[DD-PBE0 on HSE06 geometries] c-Si, Sb on a lattice site neighboring a Si interstitial (Sb_Si–Si_i), charge 0, spin 1/2, about Cs symmetry, nucleus: Sb with 2 Si at 2.45 to 2.47 Å, part of the defect and with the most spin (remark: the isotropic part lacks core polarization): isotropic part of the ¹²¹Sb hyperfine tensor = -78.9 MHz, b(¹²¹Sb) (hyperfine convention A∥ = a + 2b) = 289 MHz